r2SCAN+SOC predicts that a sheet of Pt2SSe3 (space group P21/m) (1 layer) has a calculated bandgap energy of 1.53 eV.
DFT-PBEsol predicts that Sr2PdGa3 (11-20) (space group P-6m2, No. 187) (film thickness 4.3 Å) has a calculated bandgap energy of 0.00 eV.
vdW-DF2 gives AgCu4Al3 (space group P3m1) a calculated bandgap energy of 0.00 eV.
DFT-HSE06 predicts that Ag3In2GaSe6 (space group C2/m, No. 12) has a calculated bandgap energy of 0.00 eV.
HISS predicts that CoAuCu4Sn6 (10-10) (space group P-3m1, No. 164) (film thickness 3.5 Å) has a calculated bandgap energy of 0.00 eV.
rVV10 gives Hf4Ta4TeSe3 (space group I4mm, No. 107) a calculated bandgap energy of 0.00 eV.
DFT-HSE06 predicts that the (100) surface of Cs2CuAuI6 (space group I4/mmm) (8.1 Å film) has a calculated bandgap energy of 1.83 eV.
DFT-r2SCAN predicts that a (11-20)-oriented surface of cesium hexafluoroiodate(V) (CsIF6) (space group R-3, No. 148) (film thickness 16.2 Å) has a calculated bandgap energy of 4.57 eV.